Computed values

At the DFT-r2SCAN level, a neutral indium-on-magnesium antisite (InMg) in tetragonal MgInAl (I4mm, tetragonal) (27-atom supercell) shows a D(E) averaged from about 0.4 eV below to about 0.4 eV above E_F of 0.424 states/eV per atom.
According to DFT-PBEsol, Mn substituting for Mg (4-fold site) in Mg2Mo3O8 (P63mc) (1 in 4) (remark: doubtful: the cells may differ in a second way, such as a distortion that only some of them made, so their differences needn't come from the stated change) has a D(E) averaged from about 0.4 eV below to about 0.4 eV above E_F of 0.067 states/eV per atom.
According to BEEF-vdW, tetragonal In3O4 (I4_1/amd, tetragonal) has a D(E) averaged from about 0.4 eV below to about 0.4 eV above E_F of 0.199 states/eV per atom.
According to DFT-HSE06, tetragonal Ta2NbMo5 (I4/mmm, tetragonal) has a D(E) averaged from about 0.4 eV below to about 0.4 eV above E_F of 0.462 states/eV per atom.
At the DFT-r2SCAN level, Ga substituting for Sn (site 1 of 2) in a sheet of Sn3Se4 (1 in 12) (remark: doubtful: the cells may differ in a second way, such as a distortion that only some of them made, so their differences needn't come from the stated change) shows a D(E) averaged from about 0.4 eV below to about 0.4 eV above E_F of 0.226 states/eV per atom.
At the DFT-PBEsol level, a vanadium-for-niobium substitution (site 2 of 2) in trigonal Nb2TiSiC4 (P3m1, trigonal) (1/8 substitution) shows a D(E) averaged from about 0.4 eV below to about 0.4 eV above E_F of 0.415 states/eV per atom.
At the BEEF-vdW level, orthorhombic Hf2MoPtSi2 (Pmn2_1, orthorhombic) shows a D(E) averaged from about 0.4 eV below to about 0.4 eV above E_F of 0.567 states/eV per atom.
According to DFT (LDA), a tin-for-magnesium substitution (SnMg) in tetragonal MgLa2CBi (P4/mmm, tetragonal) (1/6 substitution) has a D(E) averaged from about 0.4 eV below to about 0.4 eV above E_F of 0.439 states/eV per atom.
According to r2SCAN+rVV10+SOC, tetragonal Ba2Mg3In4Al (P-4m2, tetragonal) has a D(E) averaged from about 0.4 eV below to about 0.4 eV above E_F of 0.412 states/eV per atom.
According to DFT-PBEsol, HfTiNiSi2 (Pmc21) has a D(E) averaged from about 0.4 eV below to about 0.4 eV above E_F of 0.503 states/eV per atom, an arithmetic mean of the Voigt and Reuss shear moduli of 102.7 GPa, a VRH-averaged elastic modulus E of 256.8 GPa, a highest Gamma-point phonon wavenumber of the calculated cell of 462.2 cm^-1, an E_mix (ref. Ti2NiSi2 and Hf2NiSi2, both P4/mbm) of 4.067 meV atom⁻¹ and a Poisson's ratio (Voigt–Reuss–Hill average) of 0.250.
At the DFT-PBEsol level, a carbon-for-arsenic substitution (CAs) in monoclinic In3AlN3As (Pm, monoclinic) (1/4 substitution) (remark: doubtful: the cells may differ in a second way, such as a distortion that only some of them made, so their differences needn't come from the stated change) shows a D(E) averaged from about 0.4 eV below to about 0.4 eV above E_F of 0.077 states/eV per atom.
According to rev-vdW-DF2, a gold-for-palladium substitution (AuPd) in tetragonal MgPd2Ag (P4/mmm, tetragonal) (1/16 substitution) (remark: doubtful: the average over energy may be far from the value at the Fermi level itself, and can even change the other way) has a D(E) averaged from about 0.4 eV below to about 0.4 eV above E_F of 0.336 states/eV per atom.
At the DFT-r2SCAN level, tetragonal Pd5AuIn4 (P4/mmm, tetragonal) shows a D(E) averaged from about 0.4 eV below to about 0.4 eV above E_F of 0.311 states/eV per atom.
According to DFT (LDA), a neutral tin-site vacancy (VSn) in tetragonal SrPd2SnAs (P4/nmm, tetragonal) (30-atom supercell) has a D(E) averaged from about 0.4 eV below to about 0.4 eV above E_F of 0.449 states/eV per atom.
According to DFT-HSE06, triclinic W2MoN3 (P1, triclinic) has a D(E) averaged from about 0.4 eV below to about 0.4 eV above E_F of 0.453 states/eV per atom.
According to DFT-r2SCAN, a silver-for-cobalt substitution (AgCo) in L21 Co2FeAl (25% Ag-doped) has a D(E) averaged from about 0.4 eV below to about 0.4 eV above E_F of 0.391 states/eV per atom, an electron spin polarization in an energy window around E_F of -26.64 %, a total spin moment per cell of 10.64 μ_B and a largest local magnetic moment (spin contribution) of 3.119 μ_B.